DFT results

ring-opening step cyclo[CCCHCHCH]* -> CCHCHCHC* on the Rh(100) surface by harmonic transition-state theory on r2SCAN+rVV10//rev-vdW-DF2 (remark: the same calculation in rev-vdW-DF2 missed its lab check on barriers) → log10 k$_{f}$(200 °C) in s⁻¹ 4.0, log10 k$_{f}$(300 °C) in s⁻¹ 5.8, log10 k$_{f}$(400 °C) in s⁻¹ 7.1, log10 k$_{r}$ (s⁻¹) for the reverse reaction at 300 °C -3.0
reaction Ir(EtCp)(cod)* → Ir(cyclo[C(CHCH3)CHCHCHCH])(cod)* + H* on Ir(211) precovered with 7.7 CO per nm², 1.82 nm² cell, cod: 1,5-cyclooctadiene by harmonic transition-state theory on RPBE//rev-vdW-DF2 (remark: may be too fast, as any rise to the separated fragments isn't counted; the reactant is unbound in this method, so this means little) → log10 k$_{f}$(200 °C) in s⁻¹ 1.8, log10 k$_{f}$(300 °C) in s⁻¹ 3.7, log10 k$_{f}$(400 °C) in s⁻¹ 5.1
bond-breaking step CH$_{3}$OH* → CH$_{3}$O* + hydrogen adatom on ruthenium (0001) with a preadsorbed PF$_{3}$ density of 2.9 nm⁻², supercell area of 1.02 nm² by harmonic transition-state theory on rev-vdW-DF2 (remark: this method missed its lab check on clean surfaces' barriers) → log10 k$_{f}$(200 °C) in s⁻¹ 5.5, log10 k$_{f}$(300 °C) in s⁻¹ 6.8, log10 k$_{f}$(400 °C) in s⁻¹ 7.7, common logarithm of the rate constant of the back reaction in s⁻¹ per site, at 300 °C and unit coverages 1.8
MoO$_{2}$(acac)2* → MoO(acac)2* + O* step on the (110) facet of Mo with a preadsorbed B layer of 24.0 per nm², 1.75 nm² cell, acac: acetylacetonate by harmonic transition-state theory on RPBE//rev-vdW-DF2 (remark: a ligand has nearly left the adsorbed molecule; the barrier may be too high, as the path starts above the reactants' lowest state; the search may have missed a lower arrangement of the layer; may be too fast, as any rise to the separated fragments isn't counted) → log10 k$_{f}$(200 °C) in s⁻¹ -3.7, log10 k$_{f}$(300 °C) in s⁻¹ -0.8, log10 k$_{f}$(400 °C) in s⁻¹ 1.2